Simulation summary

With ωB97M-V/SMD//B3LYP-D4, we obtain for the NH3-aided aqueous reaction of water with the InAs model cluster In(OH)2(H2O)-AsH2 that breaks the In–As bond (explicit solvation by 3 further H2O, 1 mol dm⁻³ etchant, mechanism in which the metal first coordinates the new ligand) (remark: this method missed its lab check; includes the metal's uptake of water; the metal may hold too few waters) a Gibbs energy of the third intermediate relative to the separated reactants (with the bond whole and no new group other than water on the metal, 25 °C) of 44.5 kJ/mol and a ΔG of the product complex vs. separated reactants (25 °C) of 36.9 kJ mol⁻¹.
Calculations on thermal ALD of NiSi on Ni/Si-terminated NiSi(111) from Ni(iPr-dad)2, then SiH2I2 (doses: 10 Pa for 2 s then 100 Pa for 10 s, with 5 s purges, iPr-dad: 1,4-diisopropyl-1,4-diazabutadiene) with a mean-field microkinetic model on r2SCAN+rVV10//rev-vdW-DF2 (worse than guessing on published processes) (remark: this model missed its lab check; growth from the precursor alone may be false; the model has no sink for the precursor's carbon, so any that stays limits growth; some by-products' volatility is assumed; no growth of NiSi, with solid Si3N4 favoured; that may be false, as this functional puts deposition too far uphill; not yet steady) yield a net Ni deposition per ALD cycle at 100 °C of 0.00 atoms/nm² and a net Si deposition per ALD cycle at 100 °C of 0.030 atoms/nm².
With r2SCAN, we obtain for a Ga atom (bonded to 4 O; 3.94 Å from the defect) at interstitial H (charge -1; as H on metal; nearest metals Ga at 1.8 Å, In at 2.0 Å, Ga at 2.9 Å, In at 2.9 Å and In at 3.0 Å) in amorphous InGaZnO4 (remark: such values missed their lab check; a learned potential made the glass; usually not the lowest form at this charge) a ⁷¹Ga NMR quadrupolar coupling parameter C_Q of -27.3 MHz and a quadrupolar asymmetry parameter η_Q of 0.58.
With HSE06, we obtain for F_{N} in monoclinic YAl3N4 [No. 8] (ordered-alloy cell, site 2a, Al coordination number 4, mean interatomic distance to these Al atoms 2.02 Å) (remark: this charge state isn't settled) a shortest F–Al bond length, q = +2 of 1.95 Å, a F dopant offset from the lattice site at q = +2 of 0.48 Å, a shortest F–Al bond length, q = 0 of 1.95 Å and a F dopant offset from the lattice site at q = 0 of 1.10 Å.
Calculations on the substitution of N2H4 for H2O in aqueous [Zn(H2O)6]²⁺ to form [Zn(N2H4)(H2O)5]²⁺ (ligand, in any protonation state: hydrazine) with r2SCAN-D4/SMD//B3LYP-D4 with 12 explicit outer waters (remark: the same calculation in ωB97M-V/SMD missed its lab check; the method's mean absolute error on like measurements is 1.9 log units) yield a base-10 logarithm of the binding constant K at 25 °C of -0.2.
With r2SCAN+rVV10, we obtain for the etch step (*O)2Si(CH3)2 + HF(g) + H2O(g) → (*O)2SiF(CH3) + CH4(g) + H2O(g) (HF replacing CH3, with H2O as the proton's relay) on amorphous SiO2 with 4.1 Si-CH3 per nm² (at the Si that starts bonded to O at 1.64, O at 1.65, C at 1.84 and C at 1.85 Å, whose 1.85 Å bond breaks, 1.45 nm² cell) (remark: one patch of a glass that a learned potential made; one site of one small amorphous model) a Si-F distance at the transition state (a bond that the reaction forms) of 1.84 Å, a O-H distance at the transition state (a bond that the reaction forms) of 1.00 Å, a C-H distance at the transition state (a bond that the reaction forms) of 1.40 Å, a scissile F–H bond length in the transition structure of 1.58 Å, a scissile O–H bond length in the transition structure of 1.25 Å and a scissile Si–C bond length in the transition structure of 2.04 Å.
With HISS, we obtain for Mn_{Ga} in beta-gallia [No. 12] (at the Ga site with 6 O neighbors (average distance 2.00 Å), spin moment 4 μB in the 0 charge state and 5 μB in the -1 charge state) (remark: the host also self-traps holes; such barriers missed their lab check, and real ones can be far lower) an activation barrier for capture of a hole at charge -1, Marcus model of 0.76 eV.
Calculations on a neutral La atom interacting with a neutral Lu atom in vacuum (head-on impact, CM-frame energies, lowest electronic state obtained) with scalar-relativistic PBE0 (remark: not checked against measurements) yield an internuclear separation at closest approach for E = 1000 eV of 0.745 Å and an internuclear separation at closest approach for E = 3000 eV of 0.552 Å.
With RPBE//rev-vdW-DF2, we obtain for the reaction [ScCl3]2(g) → 2 ScCl3(s) (remark: this method missed its lab check, putting depositions too far uphill) an electronic reaction energy ΔE_r of -0.75 eV, a Gibbs free energy change at 200 °C for gaseous reactants and products each at 1 bar of 0.51 eV, a Gibbs free energy change at 300 °C for gaseous reactants and products each at 1 bar of 0.75 eV and a Gibbs free energy change at 400 °C for gaseous reactants and products each at 1 bar of 1.00 eV.
Calculations on the gas-phase reaction SiHBrI2⁻ → SiHI2⁻ + Br with ωB97M-V//ωB97X-D3(BJ) (remark: not checked against measurements) yield a D(0 K) of 2.21 eV.
Calculations on the reaction C5H7O2* + H2O → Hacac + OH* at a full inhibitor layer of acetylacetone (enol) (bound by Hacac → C5H7O2* + ½ H2; 2.5 per nm²) on clean ruthenium (0001) surface (1.57 nm² of surface per supercell) with r2SCAN+rVV10 (remark: this method missed its lab check on layers' densities and losses; a higher saddle may lie on the way) yield an activation barrier from the adsorbed state of 0.85 eV and a ΔE_TS (vs. separated reactants) of 0.20 eV.
Calculations on HfCl4 adsorbed on a full inhibitor layer of ethanol (bound by EtOH + OH* → C2H5O* + H2O; 5.4 per nm²) on a-Al2O3 (7.2 OH/nm²) (1.11 nm² of surface per supercell) with rev-vdW-DF2//r2SCAN+rVV10 (remark: not checked against measurements; one patch of a glass that a learned potential made; the slab has a lower form) yield an adsorption energy for molecular (undissociated) adsorption, negative if favorable of -0.67 eV.